Relaxed structures from a DFT study of Hf on W's site at the 1/2⟨111⟩ 71° mixed dislocation in W (Im-3m)

They can include metastable forms and reference structures, such as a clean host or a free molecule. Learned potentials proposed many of the starting structures, and made any amorphous part.

The defect in the dipole's cell (HfW608), relaxed in PBEsol with the first 426 atoms held:
609
Lattice="37.532 0 -0.4553 1.2473 31.2353 0.4388 0 0 8.1959" pbc="T T T"
W 36.922 8.81 -0.157
W 33.022 10.916 -0.154
W 36.726 13.341 -0.213
W 25.342 1.913 -0.13
W 33.29 2.059 -0.055
W 29.279 4.149 -0.1
W 21.42 4.219 -0.142
W 37.208 4.397 -0.07
W 25.363 6.362 -0.116
W 33.159 6.452 -0.11
W 17.566 6.561 -0.118
W 29.231 8.595 -0.12
W 21.526 8.669 -0.101
W 25.385 10.83 -0.106
W 17.797 11.057 -0.054
W 29.192 13.066 -0.135
W 21.614 13.177 -0.065
W 37.399 0.061 0.01
W 13.908 8.953 -0.039
W 6.756 9.249 0.12
W 10.371 11.446 0.058
W 2.994 11.273 0.212
W 26.29 24.372 0.174
W 22.369 26.709 0.159
W 22.564 31.059 0.244
W 3.523 6.744 0.343
W 26.559 28.706 0.284
W 30.724 26.583 0.443
W 30.574 30.956 0.372
W 3.838 2.419 0.469
W 34.691 28.949 0.456
W 7.907 4.784 0.565
W 35.304 20.107 0.642
W 34.958 24.601 0.555
W 20.04 2.066 0.737
W 11.978 2.424 0.666
W 35.546 11.012 0.735
W 35.432 15.554 0.689
W 31.661 17.626 0.715
W 31.445 22.164 0.694
W 27.98 1.911 0.811
W 24.043 4.155 0.781
W 31.907 4.207 0.823
W 16.131 4.413 0.751
W 27.957 6.356 0.797
W 20.171 6.474 0.792
W 35.771 6.537 0.798
W 12.288 6.76 0.789
W 24.091 8.611 0.802
W 31.803 8.641 0.783
W 16.423 8.842 0.838
W 27.934 10.818 0.79
W 20.313 10.959 0.836
W 24.13 13.098 0.822
W 31.718 13.124 0.751
W 27.919 15.289 0.785
W 24.166 17.601 0.849
W 27.91 19.725 0.782
W 35.968 2.169 0.872
W 12.826 11.303 0.92
W 20.399 15.504 0.876
W 24.369 22.143 0.865
W 9.076 9.259 1.008
W 1.271 26.945 0.972
W 5.451 11.428 1.072
W 1.678 13.475 1.123
W 1.591 18.018 1.079
W 25.101 26.576 1.12
W 21.138 28.942 1.104
W 1.912 8.925 1.174
W 25.244 30.956 1.188
W 2.36 4.516 1.311
W 6.277 6.861 1.318
W 29.261 28.708 1.277
W 33.258 31.059 1.315
W 2.561 0.18 1.399
W 6.558 2.53 1.437
W 29.542 24.377 1.395
W 33.459 26.722 1.402
W 37.383 29.07 1.386
W 37.806 20.226 1.523
W 33.908 22.313 1.539
W 37.581 24.701 1.46
W 14.682 2.297 1.61
W 10.719 4.663 1.593
W 34.229 13.221 1.635
W 37.92 15.684 1.569
W 34.142 17.763 1.59
W 30.37 19.81 1.641
W 22.698 1.971 1.667
W 30.627 1.967 1.747
W 26.66 4.128 1.707
W 18.784 4.309 1.671
W 34.549 4.293 1.742
W 22.768 6.404 1.702
W 30.556 6.389 1.712
W 14.949 6.658 1.708
W 26.66 8.584 1.707
W 18.968 8.748 1.732
W 34.368 8.715 1.682
W 30.483 10.849 1.685
W 22.843 10.88 1.731
W 26.659 13.057 1.709
W 30.436 15.331 1.663
W 26.661 17.521 1.716
W 26.745 21.979 1.705
W 11.452 9.096 1.848
W 15.3 11.17 1.795
W 19.111 13.28 1.779
W 22.894 15.396 1.759
W 22.994 19.936 1.793
W 7.911 11.514 1.931
W 23.532 24.479 1.924
W 4.376 9.074 2.019
W 4.16 13.613 1.998
W 23.842 28.814 2.048
W 19.877 31.177 2.043
W 0.517 11.131 2.072
W 27.912 26.455 2.149
W 27.909 30.916 2.146
W 0.861 6.637 2.158
W 31.981 28.82 2.245
W 35.952 31.177 2.249
W 1.129 2.289 2.257
W 5.096 4.655 2.27
W 36.144 26.841 2.329
W 9.261 2.533 2.429
W 36.43 22.428 2.415
W 32.297 24.494 2.371
W 17.369 2.176 2.541
W 9.531 6.867 2.54
W 36.726 13.341 2.519
W 32.94 15.429 2.542
W 36.627 17.897 2.471
W 32.826 19.965 2.501
W 25.342 1.913 2.602
W 29.279 4.149 2.632
W 21.42 4.219 2.59
W 13.451 4.529 2.555
W 25.363 6.362 2.616
W 33.159 6.452 2.622
W 17.566 6.561 2.614
W 29.231 8.595 2.612
W 21.526 8.669 2.631
W 36.922 8.81 2.575
W 25.385 10.83 2.626
W 33.022 10.916 2.578
W 29.192 13.066 2.597
W 25.4 15.314 2.639
W 29.167 17.53 2.582
W 29.065 21.989 2.593
W 37.399 0.061 2.742
W 33.29 2.059 2.677
W 37.208 4.397 2.662
W 13.908 8.953 2.693
W 17.797 11.057 2.678
W 21.614 13.177 2.667
W 21.683 17.723 2.705
W 25.449 19.793 2.655
W 10.371 11.446 2.79
W 2.529 29.18 2.769
W 6.756 9.249 2.852
W 2.994 11.273 2.944
W 2.88 15.809 2.904
W 26.289 24.372 2.905
W 22.369 26.709 2.891
W 26.559 28.706 3.016
W 22.564 31.059 2.976
W 3.523 6.744 3.075
W 30.574 30.956 3.104
W 3.838 2.419 3.201
W 30.724 26.583 3.175
W 34.69 28.949 3.188
W 7.907 4.784 3.297
W 34.958 24.601 3.287
W 11.978 2.424 3.398
W 35.432 15.554 3.421
W 31.661 17.626 3.447
W 35.304 20.107 3.374
W 31.445 22.164 3.426
W 27.98 1.911 3.543
W 20.04 2.066 3.469
W 24.043 4.155 3.513
W 16.131 4.413 3.483
W 27.957 6.356 3.529
W 20.171 6.474 3.524
W 35.771 6.537 3.53
W 12.288 6.76 3.521
W 24.091 8.611 3.534
W 31.803 8.641 3.515
W 27.934 10.818 3.522
W 35.546 11.012 3.467
W 31.718 13.124 3.483
W 27.919 15.289 3.517
W 27.909 19.725 3.514
W 35.968 2.169 3.604
W 31.907 4.207 3.555
W 16.423 8.842 3.57
W 20.313 10.959 3.568
W 24.13 13.098 3.554
W 20.399 15.504 3.608
W 24.166 17.601 3.581
W 24.369 22.143 3.597
W 9.076 9.259 3.741
W 12.826 11.303 3.652
W 1.271 26.945 3.704
W 5.451 11.428 3.804
W 1.591 18.018 3.811
W 21.138 28.942 3.835
W 1.912 8.925 3.906
W 1.678 13.475 3.855
W 25.101 26.576 3.852
W 25.244 30.956 3.92
W 2.36 4.516 4.043
W 6.277 6.861 4.05
W 29.261 28.708 4.009
W 33.258 31.059 4.047
W 2.561 0.18 4.131
W 29.542 24.378 4.127
W 33.459 26.722 4.134
W 37.383 29.07 4.118
W 6.558 2.53 4.169
W 37.581 24.701 4.192
W 14.682 2.297 4.342
W 10.719 4.663 4.325
W 37.92 15.684 4.301
W 34.142 17.763 4.322
W 37.806 20.226 4.255
W 33.908 22.313 4.271
W 22.698 1.971 4.399
W 26.66 4.128 4.439
W 18.784 4.309 4.403
W 22.768 6.404 4.434
W 30.556 6.389 4.444
W 14.949 6.658 4.44
W 26.66 8.584 4.439
W 34.368 8.715 4.414
W 30.483 10.849 4.417
W 26.659 13.057 4.441
W 34.229 13.221 4.367
W 30.436 15.331 4.395
W 26.661 17.521 4.448
W 30.37 19.81 4.373
W 26.745 21.979 4.436
W 30.627 1.967 4.479
W 34.549 4.293 4.474
W 18.968 8.748 4.464
W 22.843 10.88 4.463
W 15.3 11.17 4.526
W 19.111 13.28 4.511
W 22.894 15.396 4.491
W 22.995 19.936 4.525
W 11.452 9.096 4.58
W 7.911 11.514 4.663
W 4.16 13.613 4.73
W 23.532 24.479 4.656
W 4.376 9.074 4.751
W 0.517 11.131 4.804
W 23.842 28.814 4.78
W 19.877 31.177 4.775
W 0.861 6.637 4.89
W 27.912 26.455 4.881
W 27.908 30.916 4.878
W 1.129 2.289 4.989
W 5.096 4.655 5.002
W 31.981 28.82 4.977
W 35.952 31.177 4.981
W 36.43 22.428 5.147
W 32.297 24.494 5.102
W 36.144 26.841 5.061
W 9.261 2.533 5.161
W 36.627 17.897 5.203
W 32.826 19.965 5.233
W 25.342 1.913 5.334
W 17.369 2.176 5.273
W 21.42 4.219 5.322
W 13.451 4.529 5.287
W 25.363 6.362 5.348
W 17.566 6.561 5.346
W 9.53 6.866 5.272
W 29.231 8.595 5.344
W 36.922 8.81 5.307
W 33.022 10.916 5.31
W 29.192 13.066 5.329
W 36.726 13.341 5.251
W 32.94 15.429 5.274
W 29.167 17.53 5.314
W 29.065 21.989 5.325
W 33.29 2.059 5.409
W 29.279 4.149 5.364
W 37.207 4.397 5.394
W 33.159 6.452 5.354
W 21.526 8.669 5.363
W 13.908 8.953 5.425
W 25.385 10.83 5.358
W 17.797 11.057 5.41
W 21.614 13.177 5.399
W 25.4 15.314 5.371
W 21.683 17.723 5.437
W 25.449 19.793 5.387
W 37.399 0.061 5.474
W 10.371 11.446 5.522
W 2.529 29.18 5.501
W 6.756 9.249 5.584
W 2.88 15.809 5.636
W 26.29 24.372 5.637
W 22.369 26.709 5.623
W 2.994 11.273 5.676
W 26.559 28.706 5.748
W 22.564 31.059 5.708
W 3.523 6.744 5.807
W 30.574 30.956 5.836
W 3.838 2.419 5.933
W 30.724 26.583 5.907
W 34.69 28.949 5.92
W 7.907 4.784 6.029
W 34.958 24.601 6.019
W 11.978 2.424 6.13
W 35.304 20.107 6.106
W 20.04 2.066 6.201
W 24.043 4.155 6.245
W 16.131 4.413 6.215
W 31.803 8.641 6.246
W 35.546 11.012 6.199
W 31.718 13.124 6.215
W 27.919 15.289 6.249
W 35.432 15.554 6.153
W 31.661 17.626 6.179
W 27.909 19.725 6.246
W 31.445 22.164 6.158
W 27.98 1.911 6.275
W 35.968 2.169 6.336
W 31.907 4.207 6.287
W 27.957 6.356 6.261
W 20.171 6.474 6.256
W 35.771 6.537 6.262
W 12.288 6.76 6.253
W 24.091 8.611 6.266
W 16.423 8.842 6.302
W 27.934 10.818 6.254
W 20.313 10.959 6.3
W 24.13 13.098 6.286
W 20.399 15.504 6.34
W 24.166 17.601 6.313
W 24.369 22.143 6.329
W 12.826 11.303 6.384
W 1.271 26.945 6.436
W 9.076 9.26 6.472
W 5.451 11.428 6.536
W 1.591 18.018 6.543
W 1.912 8.925 6.638
W 1.678 13.475 6.587
W 25.101 26.576 6.584
W 21.138 28.942 6.567
W 29.261 28.708 6.741
W 25.244 30.956 6.652
W 2.36 4.516 6.775
W 6.277 6.861 6.782
W 33.258 31.059 6.779
W 2.561 0.18 6.863
W 6.558 2.53 6.901
W 29.542 24.377 6.859
W 37.581 24.701 6.924
W 33.459 26.722 6.866
W 37.383 29.07 6.85
W 37.92 15.684 7.033
W 37.806 20.226 6.987
W 33.908 22.313 7.003
W 22.698 1.971 7.132
W 14.682 2.297 7.074
W 18.784 4.309 7.135
W 10.719 4.663 7.057
W 34.368 8.715 7.146
W 30.483 10.849 7.149
W 34.229 13.221 7.099
W 30.436 15.331 7.127
W 34.142 17.763 7.054
W 30.37 19.81 7.105
W 30.627 1.967 7.211
W 26.66 4.128 7.171
W 34.549 4.293 7.206
W 22.768 6.404 7.166
W 30.556 6.389 7.176
W 14.949 6.658 7.172
W 26.66 8.584 7.171
W 18.968 8.748 7.196
W 22.843 10.88 7.195
W 26.659 13.057 7.173
W 19.111 13.28 7.243
W 22.894 15.396 7.223
W 26.661 17.521 7.18
W 26.745 21.979 7.169
W 11.452 9.096 7.312
W 15.3 11.17 7.259
W 22.995 19.936 7.257
W 7.911 11.514 7.395
W 23.532 24.479 7.388
W 4.376 9.074 7.483
W 0.517 11.131 7.536
W 4.16 13.613 7.462
W 23.842 28.814 7.512
W 19.877 31.177 7.507
W 0.861 6.637 7.622
W 27.912 26.455 7.613
W 27.909 30.916 7.61
W 1.129 2.289 7.721
W 5.096 4.655 7.734
W 31.981 28.82 7.709
W 35.952 31.177 7.713
W 32.297 24.494 7.835
W 36.144 26.841 7.793
W 9.261 2.532 7.893
W 36.627 17.897 7.935
W 36.43 22.428 7.879
W 17.369 2.176 8.005
W 13.451 4.529 8.019
W 9.531 6.866 8.004
W 32.94 15.429 8.006
W 29.167 17.53 8.046
W 32.826 19.965 7.965
W 25.4 15.314 8.103
W 25.449 19.793 8.119
W 29.065 21.989 8.057
W 21.683 17.723 8.169
W 2.529 29.18 8.234
W 2.88 15.809 8.368
W 6.653 13.707 0.131
W 7.91 0.324 0.568
W 15.944 0.063 0.672
W 16.62 13.392 0.892
W 16.711 17.957 0.936
W 20.522 20.069 0.918
W 9.159 13.716 0.996
W 12.927 15.839 0.956
W 9.161 18.18 1.003
W 5.334 20.39 1.03
W 12.98 20.352 0.987
W 1.451 22.523 1.033
W 16.855 22.491 0.979
W 9.154 22.655 1.013
W 20.873 24.581 1.005
W 13.056 24.842 1.018
W 5.26 24.851 1.004
W 17.04 26.933 1.044
W 9.158 27.113 1.006
W 5.191 29.273 0.967
W 13.124 29.271 1.048
W 5.384 15.907 1.051
W 10.575 0.284 1.526
W 15.422 15.732 1.839
W 19.202 17.846 1.822
W 11.654 13.637 1.864
W 7.9 15.946 1.929
W 11.693 18.132 1.895
W 15.513 20.272 1.88
W 7.878 20.419 1.928
W 19.403 22.396 1.875
W 4.014 22.598 1.933
W 11.729 22.63 1.95
W 15.657 24.772 1.926
W 7.854 24.885 1.92
W 3.912 27.033 1.892
W 11.779 27.093 1.937
W 7.837 29.332 1.903
W 4.102 18.114 1.964
W 19.691 26.827 1.963
W 15.783 29.176 1.979
W 5.244 0.283 2.342
W 13.257 0.183 2.47
W 14.137 13.513 2.74
W 17.911 15.618 2.723
W 10.419 15.922 2.805
W 14.209 18.056 2.782
W 6.628 18.171 2.848
W 18.027 20.182 2.766
W 10.43 20.4 2.822
W 21.914 22.286 2.752
W 6.583 22.644 2.838
W 14.306 22.569 2.817
W 18.258 24.678 2.83
W 2.658 24.787 2.824
W 10.451 24.888 2.833
W 6.539 27.094 2.813
W 10.477 29.329 2.843
W 6.653 13.707 2.863
W 2.796 20.322 2.869
W 14.404 27.026 2.86
W 18.454 29.064 2.905
W 7.91 0.325 3.3
W 15.944 0.063 3.404
W 16.62 13.392 3.624
W 9.159 13.715 3.729
W 12.927 15.84 3.689
W 16.71 17.957 3.668
W 9.159 18.176 3.734
W 20.523 20.068 3.651
W 12.983 20.349 3.713
W 16.858 22.49 3.711
W 9.149 22.655 3.738
W 20.874 24.581 3.738
W 13.059 24.846 3.743
W 5.261 24.851 3.737
W 9.156 27.117 3.737
W 5.191 29.274 3.7
W 5.383 15.906 3.784
W 5.335 20.39 3.763
W 1.451 22.523 3.765
W 17.039 26.933 3.777
W 13.124 29.271 3.781
W 10.576 0.284 4.258
W 11.655 13.637 4.596
W 15.422 15.731 4.571
W 19.201 17.845 4.554
W 11.688 18.132 4.62
W 15.516 20.277 4.605
W 19.402 22.396 4.607
W 11.73 22.629 4.607
W 7.856 24.89 4.646
W 3.912 27.033 4.623
W 7.838 29.331 4.634
W 7.9 15.947 4.66
W 4.102 18.114 4.695
W 7.881 20.414 4.654
W 4.013 22.598 4.664
W 15.659 24.767 4.652
W 19.69 26.827 4.694
W 11.775 27.093 4.663
W 15.784 29.178 4.71
W 5.245 0.283 5.074
W 13.257 0.182 5.202
W 14.137 13.514 5.473
W 17.911 15.619 5.455
W 10.419 15.921 5.538
W 14.207 18.06 5.513
W 18.027 20.181 5.499
W 10.433 20.402 5.548
W 21.914 22.286 5.484
W 14.301 22.569 5.542
W 6.538 27.094 5.546
W 6.653 13.708 5.596
W 6.627 18.171 5.58
W 2.797 20.322 5.601
W 6.587 22.645 5.569
W 18.259 24.678 5.562
W 2.659 24.787 5.557
W 10.452 24.885 5.559
W 14.403 27.023 5.59
W 18.453 29.064 5.637
W 10.477 29.33 5.575
W 7.91 0.324 6.032
W 15.945 0.064 6.136
W 16.62 13.391 6.356
W 12.927 15.841 6.42
W 16.711 17.958 6.399
W 20.522 20.069 6.383
W 12.993 20.328 6.435
W 16.861 22.49 6.441
W 5.192 29.274 6.432
W 9.159 13.716 6.461
W 5.384 15.906 6.515
W 9.159 18.175 6.464
W 5.336 20.39 6.494
W 1.45 22.523 6.497
W 9.124 22.654 6.46
W 20.873 24.581 6.469
W 5.261 24.851 6.467
W 13.073 24.866 6.465
W 17.039 26.932 6.508
W 9.155 27.118 6.467
W 13.123 29.27 6.512
W 10.575 0.284 6.99
W 11.655 13.637 7.328
W 15.421 15.734 7.302
W 19.201 17.845 7.286
W 15.514 20.274 7.341
W 19.4 22.397 7.339
W 7.901 15.949 7.393
W 4.102 18.114 7.427
W 11.691 18.131 7.356
W 7.879 20.416 7.389
W 4.016 22.598 7.396
Hf 11.73 22.631 7.377
W 15.659 24.769 7.387
W 7.854 24.888 7.381
W 19.691 26.827 7.427
W 3.911 27.033 7.355
W 11.777 27.094 7.397
W 15.782 29.175 7.442
W 7.839 29.329 7.367
W 5.244 0.284 7.805
W 13.257 0.182 7.934
W 14.137 13.514 8.204
W 17.911 15.618 8.187
W 14.21 18.053 8.247
W 18.026 20.182 8.231
W 21.915 22.286 8.216
W 10.42 15.922 8.27
W 6.627 18.172 8.313
W 2.797 20.323 8.333
W 10.42 20.378 8.297
W 6.581 22.644 8.304
W 14.331 22.568 8.291
W 18.258 24.678 8.295
W 2.659 24.787 8.288
W 10.437 24.91 8.307
W 14.406 27.027 8.325
W 6.538 27.093 8.278
W 10.477 29.329 8.308
W 18.453 29.064 8.369

The defect in the perfect supercell (HfW215), relaxed in PBEsol with the first 36 atoms held:
216
Lattice="20.6059 0 -0.9107 11.5908 20.0759 0 0 0 8.1959" pbc="T T T"
W 7.727 8.923 0
W 11.591 11.153 0
W 23.182 13.384 0
W 19.318 15.615 0
W 10.303 8.923 0.911
W 6.439 11.153 0.911
W 18.03 13.384 0.911
W 21.894 15.615 0.911
W 9.015 6.692 1.821
W 9.015 11.153 1.821
W 20.606 13.384 1.821
W 20.606 17.845 1.821
W 7.727 8.923 2.732
W 11.591 11.153 2.732
W 23.182 13.384 2.732
W 19.318 15.615 2.732
W 10.303 8.923 3.643
W 6.439 11.153 3.643
W 18.03 13.384 3.643
W 21.894 15.615 3.643
W 9.015 6.692 4.553
W 9.015 11.153 4.553
W 20.606 13.384 4.553
W 20.606 17.845 4.553
W 7.727 8.923 5.464
W 11.591 11.153 5.464
W 23.182 13.384 5.464
W 19.318 15.615 5.464
W 10.303 8.923 6.375
W 6.439 11.153 6.375
W 18.03 13.384 6.375
W 21.894 15.615 6.375
W 9.015 6.692 7.285
W 9.015 11.153 7.285
W 20.606 13.384 7.285
W 20.606 17.845 7.285
W 7.728 0 0
W 3.872 2.231 -0.005
W 11.59 2.231 0
Hf 19.318 2.231 0
W 7.728 4.462 0
W 15.446 4.466 0
W 3.865 6.694 0
W 11.589 6.693 0
W 19.318 6.701 0
W 15.454 8.924 0
W 23.182 8.924 0
W 19.318 11.155 0
W 7.726 13.382 0
W 15.455 13.383 0
W 11.591 15.612 0.001
W 27.045 15.614 0
W 15.457 17.843 0.001
W 23.181 17.845 0
W 27.037 20.072 0
W 10.302 0 0.91
W 6.44 2.231 0.911
W 14.158 2.231 0.915
W 2.584 4.466 0.91
W 10.302 4.462 0.91
W 18.012 4.493 0.923
W 6.441 6.693 0.911
W 14.164 6.694 0.91
W 21.898 6.699 0.914
W 18.03 8.925 0.91
W 14.166 11.155 0.91
W 21.895 11.155 0.911
W 10.303 13.383 0.911
W 25.757 13.383 0.91
W 14.167 15.613 0.911
W 10.303 17.837 0.911
W 18.032 17.844 0.911
W 25.756 17.843 0.91
W 29.602 20.045 0.924
W 14.175 20.071 0.91
W 5.154 -0.001 1.821
W 12.875 -0.001 1.822
W 1.324 2.231 1.833
W 9.016 2.231 1.821
W 16.735 2.231 1.826
W 5.154 4.462 1.821
W 12.875 4.462 1.822
W 20.61 4.468 1.826
W 16.741 6.694 1.819
W 5.152 8.924 1.821
W 12.877 8.924 1.821
W 20.607 8.926 1.822
W 16.742 11.154 1.821
W 24.47 11.154 1.821
W 12.879 13.383 1.821
W 9.014 15.612 1.821
W 16.743 15.613 1.821
W 24.469 15.614 1.821
W 12.883 17.838 1.825
W 28.332 17.843 1.82
W 7.729 0 2.732
W 15.446 -0.002 2.735
W 3.866 2.231 2.73
W 11.587 2.231 2.732
W 7.729 4.461 2.731
W 15.445 4.463 2.735
W 3.866 6.695 2.732
W 11.589 6.693 2.732
W 19.321 6.701 2.735
W 15.452 8.926 2.731
W 23.183 8.925 2.733
W 19.318 11.155 2.732
W 7.727 13.383 2.731
W 15.454 13.384 2.732
W 11.592 15.612 2.733
W 27.043 15.611 2.732
W 15.457 17.843 2.733
W 23.181 17.845 2.732
W 11.595 20.07 2.737
W 19.317 2.23 2.769
W 10.302 -0.001 3.642
W 6.444 2.231 3.642
W 14.161 2.231 3.646
W 2.582 4.468 3.645
W 10.301 4.462 3.642
W 18.024 4.471 3.644
W 6.441 6.693 3.643
W 14.165 6.694 3.641
W 21.898 6.697 3.645
W 18.029 8.925 3.641
W 14.166 11.154 3.643
W 21.895 11.156 3.642
W 10.303 13.383 3.643
W 25.757 13.383 3.642
W 14.168 15.612 3.643
W 10.305 17.837 3.646
W 18.031 17.845 3.643
W 25.756 17.843 3.641
W 14.172 20.07 3.646
W 29.615 20.067 3.645
W 16.739 6.697 4.55
W 5.155 0 4.551
W 12.876 0 4.555
W 1.3 2.231 4.555
W 9.015 2.231 4.553
W 16.73 2.231 4.551
W 5.155 4.461 4.551
W 12.875 4.461 4.555
W 20.612 4.471 4.55
W 5.153 8.924 4.553
W 12.877 8.924 4.554
W 20.608 8.925 4.555
W 16.742 11.155 4.553
W 24.47 11.154 4.554
W 12.879 13.382 4.553
W 9.013 15.612 4.551
W 16.744 15.613 4.553
W 24.468 15.613 4.554
W 12.882 17.841 4.557
W 28.33 17.84 4.551
W 19.319 2.232 5.427
W 7.729 -0.001 5.464
W 3.87 2.231 5.461
W 11.586 2.231 5.464
W 7.729 4.462 5.464
W 15.449 4.468 5.461
W 3.866 6.694 5.465
W 11.589 6.693 5.464
W 19.316 6.7 5.46
W 15.453 8.925 5.463
W 23.184 8.927 5.464
W 19.318 11.155 5.463
W 7.726 13.382 5.464
W 15.455 13.383 5.464
W 11.592 15.613 5.466
W 27.044 15.612 5.463
W 15.456 17.843 5.466
W 23.181 17.845 5.464
W 11.597 20.066 5.462
W 27.04 20.07 5.461
W 2.585 -0.002 6.371
W 10.302 0 6.375
W 6.443 2.231 6.374
W 14.165 2.231 6.377
W 2.585 4.464 6.371
W 10.302 4.462 6.375
W 18.027 4.468 6.369
W 6.441 6.693 6.374
W 14.164 6.695 6.374
W 21.896 6.694 6.376
W 18.029 8.925 6.374
W 14.167 11.153 6.375
W 21.894 11.155 6.375
W 10.303 13.383 6.375
W 25.757 13.383 6.375
W 14.169 15.611 6.375
W 10.3 17.837 6.372
W 18.031 17.844 6.374
W 25.755 17.843 6.374
W 29.617 20.07 6.37
W 5.155 -0.001 7.284
W 12.877 -0.001 7.286
W 1.295 2.231 7.28
W 9.014 2.231 7.286
W 16.707 2.231 7.273
W 5.155 4.462 7.284
W 12.876 4.462 7.286
W 20.625 4.493 7.272
W 16.738 6.699 7.281
W 5.152 8.923 7.286
W 12.878 8.924 7.285
W 20.607 8.925 7.285
W 16.742 11.155 7.285
W 24.47 11.154 7.286
W 12.879 13.383 7.286
W 9.014 15.611 7.285
W 16.744 15.613 7.286
W 24.469 15.613 7.285
W 12.88 17.844 7.287
W 28.329 17.839 7.281
W 11.609 20.045 8.183
